HSE06 ΔSCF on r2SCAN geometries gives a Zn atom (neighbours O at 1.89, 1.91 and 2.20 Å; H at 1.65 Å; nearest metal Ga at 2.96 Å; 1.65 Å from the defect) at an O vacancy holding one H (charge +1; as H on metal; the missing O was bonded to 1 In, 1 Ga and 2 Zn; nearest metals Zn at 1.7 Å, Zn at 1.9 Å, Ga at 2.2 Å, In at 2.5 Å and Zn at 3.1 Å) in amorphous InGaZnO4 of low density (4.75 g/cm³) (remark: not checked against measurements; a learned potential made the glass; without the cell's charged background, about 0.2 eV higher per unit of positive charge) a Zn 2p chemical shift in binding energy, referenced to the average of all Zn sites in the defect-free film of 0.41 eV.
optB88-vdW//rev-vdW-DF2 predicts that atomic H adsorbed on Ru(10-15) precovered with 2.4 (Cp) per nm² (1.69 nm² cell) (remark: the same calculation in rev-vdW-DF2 missed its lab check on clean surfaces; the search may have missed a lower arrangement of the layer) has an E$_{form}$ (ref. H$_{2}$(g)) of -0.55 eV.